LAK on r2SCAN geometries run on amorphous In-Ga-Zn oxide (In:Ga:Zn = 1:3:6), In atom (neighbours O at 2.04, 2.09, 2.13, 2.16 and 2.21 Å; nearest metal Ga at 2.99 Å; 4.52 Å from the defect) at an O vacancy (charge +1; the missing O was bonded to 4 Zn; nearest metals Zn at 1.8 Å, Zn at 2.1 Å, Zn at 2.7 Å, Zn at 2.8 Å and Ga at 3.5 Å) (remark: not checked against measurements; a learned potential made the glass; the isotropic part lacks core polarization; this form is never the stable one in HSE06) finished: Fermi contact term for ¹¹⁵In = 100 MHz, principal value of A(¹¹⁵In) with the smallest magnitude = 96.0 MHz, ¹¹⁵In hyperfine coupling tensor principal component (intermediate in magnitude) = 96.0 MHz, ¹¹⁵In HFCC (largest-magnitude principal component) = 107 MHz
HSE06 on r2SCAN geometries run on amorphous indium gallium zinc oxide with an atomic ratio of In:Ga:Zn = 1:1:2, In atom (neighbours O at 2.06, 2.07, 2.10, 2.15 and 2.16 Å; nearest metal Zn at 3.00 Å; 4.77 Å from the defect) at an O vacancy (charge +1; the missing O was bonded to 1 In and 2 Ga; nearest metals Ga at 1.8 Å, In at 2.3 Å, Ga at 3.0 Å, Zn at 3.1 Å and Ga at 3.4 Å) (remark: not checked against measurements; a learned potential made the glass; it may ionize in a larger cell; this method's Ga and In couplings were 30 to 70% too small in two measured radicals; the isotropic part lacks core polarization; this form is never the stable one in HSE06) finished: Fermi contact term for ¹¹⁵In = 354 MHz, principal value of A(¹¹⁵In) with the smallest magnitude = 346 MHz, ¹¹⁵In hyperfine coupling tensor principal component (intermediate in magnitude) = 347 MHz, ¹¹⁵In HFCC (largest-magnitude principal component) = 370 MHz
DFT (r2SCAN) run on low-density non-crystalline InGaZnO₄ (mass density 4.75 g/cm³), In atom (neighbours O at 2.01, 2.07, 2.14, 2.16 and 2.36 Å; nearest metal Ga at 3.29 Å; 4.99 Å from the defect) at an O vacancy (charge +1; the missing O was bonded to 1 In and 2 Ga; nearest metals Ga at 1.9 Å, In at 2.2 Å, Ga at 2.6 Å, Zn at 3.2 Å and Zn at 3.3 Å) (remark: not checked against measurements; a learned potential made the glass; this method's Ga and In couplings were 30 to 70% too small in two measured radicals; the isotropic part lacks core polarization; this form is never the stable one in HSE06) finished: Fermi contact term for ¹¹⁵In = 169 MHz, principal value of A(¹¹⁵In) with the smallest magnitude = 165 MHz, ¹¹⁵In hyperfine coupling tensor principal component (intermediate in magnitude) = 166 MHz, ¹¹⁵In HFCC (largest-magnitude principal component) = 177 MHz
HSE06 on r2SCAN geometries run on amorphous indium gallium zinc oxide with an atomic ratio of In:Ga:Zn = 1:4:1, In atom (neighbours O at 2.03, 2.08, 2.11, 2.13 and 2.16 Å; nearest metal Ga at 2.85 Å; 4.74 Å from the defect) at an O vacancy holding one H (charge 0; as H on metal; the missing O was bonded to 1 In, 1 Ga and 1 Zn; nearest metals Ga at 1.7 Å, In at 1.8 Å, Zn at 2.1 Å, Ga at 3.5 Å and Zn at 3.6 Å) (remark: not checked against measurements; a learned potential made the glass; it may ionize in a larger cell; this method's Ga and In couplings were 30 to 70% too small in two measured radicals; the isotropic part lacks core polarization; this form is never the stable one in HSE06) finished: Fermi contact term for ¹¹⁵In = 79.0 MHz, principal value of A(¹¹⁵In) with the smallest magnitude = 76.2 MHz, ¹¹⁵In hyperfine coupling tensor principal component (intermediate in magnitude) = 76.7 MHz, ¹¹⁵In HFCC (largest-magnitude principal component) = 84.0 MHz
DFT (r2SCAN) run on amorphous indium gallium zinc oxide with an atomic ratio of In:Ga:Zn = 2:1:3, In atom (neighbours O at 2.06, 2.09, 2.11, 2.13 and 2.17 Å; nearest metal Ga at 2.86 Å; 4.71 Å from the defect) at an O vacancy holding one H (charge 0; as H on metal; the missing O was bonded to 1 In and 3 Zn; nearest metals Zn at 1.9 Å, Zn at 2.2 Å, In at 2.2 Å, Zn at 2.4 Å and Zn at 3.2 Å) (remark: not checked against measurements; a learned potential made the glass; it may ionize in a larger cell; this method's Ga and In couplings were 30 to 70% too small in two measured radicals; the isotropic part lacks core polarization; this form is never the stable one in HSE06) finished: Fermi contact term for ¹¹⁵In = 119 MHz, principal value of A(¹¹⁵In) with the smallest magnitude = 115 MHz, ¹¹⁵In hyperfine coupling tensor principal component (intermediate in magnitude) = 115 MHz, ¹¹⁵In HFCC (largest-magnitude principal component) = 126 MHz
LAK on r2SCAN geometries run on amorphous In-Ga-Zn oxide (In:Ga:Zn = 2:1:1), In atom (neighbours O at 2.11, 2.17, 2.17, 2.18 and 2.21 Å; nearest metal Ga at 3.11 Å; 2.64 Å from the defect) at an O vacancy holding one H (charge 0; as H on metal; the missing O was bonded to 3 In and 1 Zn; nearest metals Ga at 1.7 Å, In at 1.8 Å, In at 2.3 Å, Zn at 2.9 Å and In at 3.6 Å) (remark: not checked against measurements; a learned potential made the glass; the isotropic part lacks core polarization; this form is never the stable one in HSE06) finished: Fermi contact term for ¹¹⁵In = 119 MHz, principal value of A(¹¹⁵In) with the smallest magnitude = 114 MHz, ¹¹⁵In hyperfine coupling tensor principal component (intermediate in magnitude) = 115 MHz, ¹¹⁵In HFCC (largest-magnitude principal component) = 127 MHz
DFT (r2SCAN) run on amorphous In-Ga-Zn oxide (In:Ga:Zn = 2:1:2), In atom (neighbours O at 2.08, 2.13, 2.13, 2.17, 2.34 and 2.50 Å; nearest metal Ga at 2.88 Å; 5.6 Å from the defect) at an O vacancy (charge +1; the missing O was bonded to 1 In, 1 Ga and 1 Zn; nearest metals In at 2.1 Å, Zn at 2.2 Å, Ga at 2.5 Å, Zn at 3.4 Å and Zn at 3.5 Å) (remark: not checked against measurements; a learned potential made the glass; it may ionize in a larger cell; this method's Ga and In couplings were 30 to 70% too small in two measured radicals; the isotropic part lacks core polarization; this form is never the stable one in HSE06) finished: Fermi contact term for ¹¹⁵In = 106 MHz, principal value of A(¹¹⁵In) with the smallest magnitude = 104 MHz, ¹¹⁵In hyperfine coupling tensor principal component (intermediate in magnitude) = 104 MHz, ¹¹⁵In HFCC (largest-magnitude principal component) = 111 MHz
DFT (r2SCAN) run on amorphous In-Ga oxide (In:Ga = 1:1), In atom (neighbours O at 2.05, 2.11, 2.24 and 2.26 Å; nearest metal Ga at 2.93 Å; 1.87 Å from the defect) with the most spin in its sphere at an O vacancy (charge +1; the missing O was bonded to 3 In and 1 Ga; nearest metals In at 1.9 Å, In at 2.1 Å, Ga at 2.4 Å, In at 2.6 Å and In at 3.8 Å) (remark: not checked against measurements; a learned potential made the glass; this method's Ga and In couplings were 30 to 70% too small in two measured radicals; the isotropic part lacks core polarization; this form is never the stable one in HSE06) finished: Fermi contact term for ¹¹⁵In = 3126 MHz, principal value of A(¹¹⁵In) with the smallest magnitude = 3034 MHz, ¹¹⁵In hyperfine coupling tensor principal component (intermediate in magnitude) = 3037 MHz, ¹¹⁵In HFCC (largest-magnitude principal component) = 3307 MHz
HSE06 on r2SCAN geometries run on amorphous indium-zinc oxide (1:5 In:Zn), In atom (neighbours O at 2.06, 2.13, 2.18, 2.18 and 2.19 Å; nearest metal Zn at 2.94 Å; 4.95 Å from the defect) at an O vacancy (charge +1; the missing O was bonded to 1 In and 3 Zn; nearest metals Zn at 1.3 Å, Zn at 1.7 Å, Zn at 2.3 Å, In at 2.6 Å and Zn at 3.3 Å) (remark: not checked against measurements; a learned potential made the glass; it may ionize in a larger cell; this method's Ga and In couplings were 30 to 70% too small in two measured radicals; the isotropic part lacks core polarization; this form is never the stable one in HSE06) finished: Fermi contact term for ¹¹⁵In = 87.0 MHz, principal value of A(¹¹⁵In) with the smallest magnitude = 85.0 MHz, ¹¹⁵In hyperfine coupling tensor principal component (intermediate in magnitude) = 85.0 MHz, ¹¹⁵In HFCC (largest-magnitude principal component) = 93.0 MHz
LAK on r2SCAN geometries run on amorphous indium gallium zinc oxide with an atomic ratio of In:Ga:Zn = 2:3:1, In atom (neighbours O at 2.03, 2.07, 2.09, 2.21 and 2.28 Å; nearest metal Zn at 2.93 Å; 2.31 Å from the defect) at an O vacancy (charge +1; the missing O was bonded to 1 In and 2 Ga; nearest metals Ga at 1.8 Å, Ga at 2.0 Å, In at 2.3 Å, Ga at 3.4 Å and Zn at 3.6 Å) (remark: not checked against measurements; a learned potential made the glass; the isotropic part lacks core polarization; this form is never the stable one in HSE06) finished: Fermi contact term for ¹¹⁵In = 84.0 MHz, principal value of A(¹¹⁵In) with the smallest magnitude = 78.0 MHz, ¹¹⁵In hyperfine coupling tensor principal component (intermediate in magnitude) = 79.0 MHz, ¹¹⁵In HFCC (largest-magnitude principal component) = 96.0 MHz
DFT (r2SCAN) run on amorphous indium gallium zinc oxide with an atomic ratio of In:Ga:Zn = 3:1:2, In atom (neighbours O at 2.03, 2.10, 2.11 and 2.13 Å; nearest metal Zn at 2.99 Å; 2.29 Å from the defect) at an O vacancy (charge +1; the missing O was bonded to 3 In; nearest metals In at 2.1 Å, In at 2.3 Å, In at 3.0 Å, Zn at 3.4 Å and Zn at 3.4 Å) (remark: not checked against measurements; a learned potential made the glass; it may ionize in a larger cell; this method's Ga and In couplings were 30 to 70% too small in two measured radicals; the isotropic part lacks core polarization; this form is never the stable one in HSE06) finished: Fermi contact term for ¹¹⁵In = 456 MHz, principal value of A(¹¹⁵In) with the smallest magnitude = 440 MHz, ¹¹⁵In hyperfine coupling tensor principal component (intermediate in magnitude) = 444 MHz, ¹¹⁵In HFCC (largest-magnitude principal component) = 484 MHz
DFT (r2SCAN) run on amorphous indium gallium zinc oxide with an atomic ratio of In:Ga:Zn = 3:1:1, In atom (neighbours O at 2.05, 2.10, 2.15, 2.22 and 2.22 Å; nearest metal Ga at 3.15 Å; 4.66 Å from the defect) at an O vacancy (charge +1; the missing O was bonded to 4 In; nearest metals In at 2.1 Å, In at 2.2 Å, In at 2.5 Å, In at 2.6 Å and In at 3.6 Å) (remark: not checked against measurements; a learned potential made the glass; the structure isn't a minimum in HSE06; this method's Ga and In couplings were 30 to 70% too small in two measured radicals; the isotropic part lacks core polarization; this form is never the stable one in HSE06) finished: Fermi contact term for ¹¹⁵In = 129 MHz, principal value of A(¹¹⁵In) with the smallest magnitude = 123 MHz, ¹¹⁵In hyperfine coupling tensor principal component (intermediate in magnitude) = 124 MHz, ¹¹⁵In HFCC (largest-magnitude principal component) = 140 MHz